bare (10-10)-oriented GaN substrate, etch step NF3(g) → 3 F (each on 1 Ga) + N (on 1 N), which frees N2 (NF3 breaking its N-F bond), 0.99 nm² cell by r2SCAN+rVV10 (remark: charges from the smooth valence density) => partial charge (Bader) on the reacting gallium at the transition state 1.63 e, partial charge (Bader) on the reacting fluorine at the transition state -0.43 e